crystal  space group  functional  remark  result
orthorhombic RbCeCl4  Pnma, orthorhombic  r2SCAN+U  -  computed minimum direct energy gap 1.98 eV
monoclinic K3Mn(CO3)(PO4)  P21/m, monoclinic  HSE06  -  computed minimum direct energy gap 5.11 eV
monoclinic RbK5F6  C2/m, monoclinic  HSE06  -  computed minimum direct energy gap 8.14 eV; computed Eg^SOC 8.11 eV
orthorhombic TlCrPa2O8  Cmmm, orthorhombic  HSE06  -  computed minimum direct energy gap 3.06 eV; computed Eg^SOC 3.03 eV
rhombohedral Mg3Ni3PtO8  R-3m, rhombohedral  HSE06  -  computed minimum direct energy gap 4.33 eV; computed Eg^SOC 4.07 eV
C7H5NO5  P-1  r2SCAN+rVV10  -  computed minimum direct energy gap 2.68 eV
tetragonal CsCaICl2  P4/mmm, tetragonal  HSE06  -  computed minimum direct energy gap 6.02 eV; computed Eg^SOC 5.62 eV; computed minimum vertical band gap in the presence of SOC 5.69 eV
triclinic Ni2CoSbO6  P1, triclinic  HSE06  -  computed minimum direct energy gap 2.37 eV; computed Eg^SOC 2.28 eV
orthorhombic Na(H2)(SH)  Pmc21, orthorhombic  r2SCAN+rVV10  -  computed minimum direct energy gap 3.88 eV
triclinic P4O7S  P-1, triclinic  HSE06  -  computed minimum direct energy gap 5.31 eV; computed Eg^SOC 5.16 eV
monoclinic CaNiF4  C2/c, monoclinic  HSE06  -  computed minimum direct energy gap 5.79 eV
monoclinic RbNdW2O8  C2/c, monoclinic  HSE06  4f levels left out  computed minimum direct energy gap 5.31 eV; computed Eg^SOC 5.25 eV; computed minimum vertical band gap in the presence of SOC 5.26 eV